Simulation summary

With r2SCAN meta-GGA, we obtain for TiGeSe₄ (No. 88) a mass per unit volume of 5.590 g/cm^3, a mean nearest-neighbour (NN) spacing of 2.469 Å, a lattice parameter a of 6.172 Å, a unit-cell parameter c of 13.61 Å and a mean Ti–neighbor distance (8 nearest neighbors) of 2.722 Å.
Calculations on calcium nitride fluoride (Ca₂NF) (No. 227) with PET-MAD-S 1.6 (machine-learned potential) yield a bulk modulus B_0 of 73 GPa.